GaSiO3 [P-31m] by r²SCAN => a 4.656 Å, lattice parameter c 6.082 Å, density ρ 4.241 g/cm³, average nearest-neighbor distance 1.802 Å, distance from oxygen to the closest atom in its first coordination shell 1.775 Å, maximum distance from O to its first-shell neighbors 1.910 Å
MgCdSSe [P3m1], (0001)-plane biaxial strain: +3% by r²SCAN => a 4.313 Å, lattice parameter c 19.81 Å, density ρ 3.867 g/cm³, average nearest-neighbor distance 2.576 Å, distance from magnesium to the closest atom in its first coordination shell 2.555 Å, maximum distance from Mg to its first-shell neighbors 2.598 Å
lanthanum oxide bromide (LaOBr) [P4/nmm], pressurized to 0.5 GPa by r²SCAN => a 4.144 Å, lattice parameter c 7.526 Å, density ρ 6.033 g/cm³, average nearest-neighbor distance 2.695 Å, distance from oxygen to the closest atom in its first coordination shell 2.394 Å, maximum distance from O to its first-shell neighbors 2.394 Å; vs experiment: LaOBr (PbFCl type, P4/nmm) at ambient pressure: a = 4.14, c = 7.36 Å, density = 6.11 g/cm³ (X-ray density from lattice constants, X-ray diffraction)
CuIrS2 [P21/m] by r²SCAN => a 6.199 Å, b lattice parameter 3.582 Å, lattice parameter c 6.908 Å, density ρ 7.256 g/cm³, average nearest-neighbor distance 2.199 Å, conventional unit cell angle β 107.3 deg
chalcopyrite zinc silicon nitride, (001)-plane biaxial strain: -1% by r²SCAN => a 4.399 Å, lattice parameter c 8.389 Å, density ρ 4.969 g/cm³, average nearest-neighbor distance 1.815 Å, distance from nitrogen to the closest atom in its first coordination shell 1.743 Å, maximum distance from N to its first-shell neighbors 1.743 Å
DyCu3Ga2 [P6/mmm] by PBEsol => a 5.198 Å, lattice parameter c 3.970 Å, density ρ 8.805 g/cm³, average nearest-neighbor distance 2.574 Å
B3 beryllium telluride by r²SCAN => a 5.663 Å, density ρ 4.997 g/cm³, average nearest-neighbor distance 2.452 Å, closest interatomic contact involving beryllium 2.452 Å; vs experiment: a = 5.626 Å (sphalerite, 298 K), density = 5.09 g/cm³ (zincblende, calculated density)
lithium indium ditelluride (LiInTe2) [P-3m1], uniaxial [11-20] strain of -1.5% by HSE06 => a 4.236 Å, lattice parameter c 6.961 Å, density ρ 5.851 g/cm³, average nearest-neighbor distance 2.972 Å, distance from lithium to the closest atom in its first coordination shell 3.000 Å, maximum distance from Li to its first-shell neighbors 3.020 Å; vs experiment: unstrained LiInTe2 (tetragonal, I-42d): density = 4.87 g/cm³